| formula | space group | system | method | remark | substitution energy [eV] |
|---|---|---|---|---|---|
| SnGaMg6 | P4/mmm | point defect Ge_Sn, substituted fraction x = 1/8 | LDA | doubtful: it includes the strain energy of another functional's geometry | 0.18 |
| YCuIn | P31m | Zn substituting for Cu (next to 3 In and 6 Y), 1 in 9 | r2SCAN | - | -0.15 |
| Al3Ru5Ta2 | P-1 | point defect Hg_Al (site 1 of 2), substituted fraction x = 1/9 | vdW-DF-C09 | doubtful: it includes the strain energy of another functional's geometry | 2.54 |
| Ga5Al3N7P | P3m1 | Ge substituting for Ga (site 3 of 5), 1 in 15 | PET-OMAD-S (machine-learned potential) | - | 1.48 |
| MgZn5S5Se | P3m1 | P substituting for Se, 1 in 4 | MACE-MPA-0 (machine-learned potential) | - | 1.32 |
| β-Sr2SiO4 | P21/c | Ga substituting for Si, 1 in 4 | r2SCAN | - | 6.06 |
| CuZrGe2 | P4/nmm | point defect Ag_Cu, substituted fraction x = 1/8 | SevenNet-0 (machine-learned potential) | - | 0.37 |
| hexagonal perovskite NiBaO3 | - | point defect Au_Ni, substituted fraction x = 1/6 | WC | doubtful: it includes the strain energy of another functional's geometry | 4.35 |